{"compound": "amorphous gallium zinc oxide with an atomic Ga:Zn ratio of 1:1", "system": "Zn atom (bonded to 4 O; 3.58 Å from the defect) at interstitial H (charge -1; as H on metal; nearest metals Zn at 1.6 Å, Zn at 1.8 Å, Ga at 2.8 Å, Zn at 2.9 Å and Zn at 2.9 Å)", "method": "LAK on r2SCAN geometries", "remark": "such values missed their lab check; a learned potential made the glass; usually not the lowest form at this charge", "nuclear quadrupole coupling constant C_Q of ⁶⁷Zn [MHz]": -27.1}
{"compound": "amorphous In-Ga-Zn oxide (In:Ga:Zn = 2:1:1)", "system": "Zn atom (bonded to 4 O; 3.65 Å from the defect) at an O vacancy (charge 0; the missing O was bonded to 2 In, 1 Ga and 1 Zn; nearest metals Ga at 2.2 Å, Zn at 2.2 Å, In at 2.3 Å, In at 2.6 Å and In at 3.0 Å)", "method": "HSE06 on r2SCAN geometries", "remark": "such values missed their lab check; a learned potential made the glass; includes a lasting rearrangement of the glass", "nuclear quadrupole coupling constant C_Q of ⁶⁷Zn [MHz]": 26.3}
{"compound": "amorphous In-Zn oxide (In:Zn = 2:1)", "system": "Zn atom (bonded to 5 O; 3.89 Å from the defect) at an O vacancy holding two H (charge +2; as one H on metal and a hydroxyl; the missing O was bonded to 4 In; nearest metals In at 1.9 Å, In at 2.0 Å, In at 2.4 Å, In at 2.6 Å and In at 3.3 Å)", "method": "HSE06 on r2SCAN geometries", "remark": "such values missed their lab check; a learned potential made the glass; includes a lasting rearrangement of the glass", "nuclear quadrupole coupling constant C_Q of ⁶⁷Zn [MHz]": 23.2}
{"compound": "amorphous indium zinc oxide with an atomic In:Zn ratio of 1:5", "system": "Zn atom (neighbours O at 1.95, 1.95 and 2.02 Å; H at 1.68 Å; nearest metal Zn at 3.02 Å; 1.68 Å from the defect) at an O vacancy holding two H (charge 0; as two H on metals; the missing O was bonded to 2 In and 2 Zn; nearest metals Zn at 1.9 Å, In at 2.2 Å, In at 2.5 Å, Zn at 2.7 Å and Zn at 3.6 Å)", "method": "r2SCAN", "remark": "such values missed their lab check; a learned potential made the glass; the sign means little, as η is near 1", "nuclear quadrupole coupling constant C_Q of ⁶⁷Zn [MHz]": 11.3, "quadrupolar asymmetry parameter ηQ": 0.95}